First-principles data

N5Nb3WZr (#44) | DFT-PBEsol | electronic density of states near the Fermi level (within about 0.2 eV): 0.319 states/eV per atom